Calculated properties

- monoclinic GaAl<sub>4</sub>As<sub>2</sub>Sb<sub>3</sub> [Cm, #8], P<sub>Sb</sub> defect (next to 4 Al), 1 in 18: DD-RSH-CAM calculated widest gap near the Fermi level 1.377 eV, calculated gap between filled and empty levels 1.377 eV
- Fr2AsCl5 [I4mm], Br substituting for Cl (site 2 of 2), 1 in 20: HSE06 lattice constant a 7.987 Å, lattice constant c 9.687 Å, mean distance from the doped site to its nearest neighbour 2.673 Å, change in volume per atom 0.843 %
- tetragonal HfZrIr<sub>4</sub>Zn<sub>2</sub> [I-4m2, #119]: MACE-MPA-0 (machine-learned potential) bulk modulus 208 GPa
- La2Ni2Ga [Cmmm], neutral Ni-on-Ga antisite, 30-atom cell, from the pure elements: r2SCAN+rVV10 formation energy 1.3 eV
- tetragonal FePd<sub>9</sub>Sn<sub>2</sub> [P4/mmm, #123], H<sub>i</sub>[0] defect, 24-atom cell, from the pure elements: MACE-MPA-0 (machine-learned potential) formation energy -0.2 eV
- Mn5Si3-type Y<sub>5</sub>Si<sub>3</sub>, Re<sub>Si</sub> defect, 1 in 12: MGGAC density of states within about 0.4 eV of the Fermi level 0.484 states/eV per atom
- (110) monoclinic Y<sub>3</sub>Cu<sub>4</sub>Zn<sub>2</sub> surface [C2/m, #12], 11.6 Å film: HSEsol density of states within about 0.2 eV of the Fermi level 0.588 states/eV per atom
- cubic CsKUBr<sub>6</sub> [F-43m, #216]: PBEsol+U magnetic moment 0.2 μB per atom
- orthorhombic Sr<sub>2</sub>Ba<sub>3</sub>CaN<sub>2</sub>Sb<sub>2</sub> [Fmmm, #69]: LDA formation energy -1.1 eV per atom
- cubic Li<sub>4</sub>Cl<sub>3</sub>Br [Pm-3m, #221], Ag<sub>Li</sub> defect (next to 6 Cl), 1 in 16: r²SCAN calculated widest gap near the Fermi level 4.894 eV, calculated gap between filled and empty levels 4.894 eV
- hexagonal Zr<sub>6</sub>SnBi<sub>2</sub> [P-62m, #189]: PBEsol formation energy -0.4 eV per atom
- tetragonal ScRhIn<sub>5</sub> [P4/mmm, #123], Nb<sub>Sc</sub> defect, 1 in 4: PBEsol substitution energy 2.1 eV